DFT results

the second transition state in the aqueous cleavage of the Si-N bond of Si(NH2)3-NH2 (a cluster model of silicon nitride) by acid hydrolysis with H3O⁺, 2 further explicit waters, etchant at 1 mol/L, associative path; at this point: 3 H transfers | ωB97M-V/SMD//B3LYP-D4 | WBI of the Si–N bond to the leaving group: 0.66 | IAO charge on the central Si atom: 1.72 e | IAO partial charge of the leaving nitrogen atom: -0.98 e
bilayer of GaSe-type GaInTe2 (Te-Ga-In-Te from the bottom) midway between AbbA BccB and AbbA CaaC stacking, stacking notation starts at the bottom, capitals mark anions | LDA (remark: not checked against measurements) | E − E(AbbA BccB): 29.04 meV per unit cell | interlayer spacing d (between the facing atomic planes): 3.351 Å | electrostatic potential jump from the vacuum below to the vacuum above: -203.8 mV